* Ta6CN5 [R32]: DFT-LDA density of states within about 0.4 eV of the Fermi level 0.305 states/eV per atom